Simulation summary

Y2Co2In [Cmmm] / r2SCAN / modulus of rigidity: 41 GPa / tensile modulus: 104 GPa